Calculated properties

At the DFT-r2SCAN level, a neutral Nb-on-K antisite (site 2 of 2) in K3TiNb2O9 [P-3m1] (30-atom cell) shows a near-Fermi-level density of states (DOS, window half-width ≈ 0.4 eV) of 0.072 states/eV per atom. At the vdW-DF level, a neutral missing Al atom (4-fold site) in LaIr2CoAl4 [R-3m] (32-atom cell) shows a near-Fermi-level density of states (DOS, window half-width ≈ 0.4 eV) of 0.527 states/eV per atom. At the DFT (LDA) level, a neutral missing Rh atom (11-fold site) in Rh3Ga4 [R-3m] (28-atom cell) shows a near-Fermi-level density of states (DOS, window half-width ≈ 0.4 eV) of 0.421 states/eV per atom. At the WC level, ordered Cu4Si0.5Ge0.5 [P4/m] shows a near-Fermi-level density of states (DOS, window half-width ≈ 0.4 eV) of 0.255 states/eV per atom.